Dissolved Ir in TiN [Fm-3m] (rich limits set by the pure elements or spontaneous vacancies, ignoring other compounds) was studied in PBEsol on r²SCAN geometries (remark: the same calculation in r2SCAN missed its lab check), where its activation energy for Ti-vacancy-mediated diffusion at equilibrium under Ti-rich conditions, referenced to the most stable site equals 6.36 eV, its equilibrium E_a for N-vacancy-assisted diffusion from the ground-state site, Ti-rich equals 3.07 eV, its equilibrium E_a for Ti-vacancy-assisted diffusion from the ground-state site, N-rich equals 3.46 eV and its activation energy for N-vacancy-mediated diffusion at equilibrium under N-rich conditions, referenced to the most stable site equals 10.33 eV.